First-principles data

crystal  symmetry  functional  result
Mg2C  Fm-3m  optB86b-vdW  Poisson's ratio ν_H in the Hill approximation 0.159; longitudinal sound velocity v_l (polycrystalline) 9.063 km s⁻¹; polycrystalline transverse sound velocity 5.770 km s⁻¹; elastic-constant Debye temperature T_D 795.8 K
monoclinic C18H19F2FeN6O3S2  Cc, #9  rVV10  Poisson's ratio ν_H in the Hill approximation 0.344
cubic Ga2RuIr  Fm-3m, #225  HSE06  Poisson's ratio ν_H in the Hill approximation 0.291; longitudinal sound velocity v_l (polycrystalline) 5.506 km s⁻¹; polycrystalline transverse sound velocity 2.990 km s⁻¹; elastic-constant Debye temperature T_D 416.8 K
cubic TaRu4Au  F-43m, #216  r2SCAN  Poisson's ratio ν_H in the Hill approximation 0.379; longitudinal sound velocity v_l (polycrystalline) 5.042 km s⁻¹; polycrystalline transverse sound velocity 2.227 km s⁻¹; elastic-constant Debye temperature T_D 301.6 K
cubic KVN2  Fd-3m, #227  HSE06  Poisson's ratio ν_H in the Hill approximation 0.358; longitudinal sound velocity v_l (polycrystalline) 7.681 km s⁻¹; polycrystalline transverse sound velocity 3.616 km s⁻¹; elastic-constant Debye temperature T_D 470.6 K
LiLuNiSi  F-43m  HSE06  Poisson's ratio ν_H in the Hill approximation 0.259; longitudinal sound velocity v_l (polycrystalline) 4.921 km s⁻¹; polycrystalline transverse sound velocity 2.809 km s⁻¹; elastic-constant Debye temperature T_D 383.1 K
cubic V2MoFe  Fm-3m, #225  HSE06  Poisson's ratio ν_H in the Hill approximation 0.282; longitudinal sound velocity v_l (polycrystalline) 7.103 km s⁻¹; polycrystalline transverse sound velocity 3.914 km s⁻¹; elastic-constant Debye temperature T_D 556.5 K
cubic SrPbGe2O6  Fm-3m, #225  r2SCAN  Poisson's ratio ν_H in the Hill approximation 0.229; longitudinal sound velocity v_l (polycrystalline) 6.765 km s⁻¹; polycrystalline transverse sound velocity 4.011 km s⁻¹; elastic-constant Debye temperature T_D 590.8 K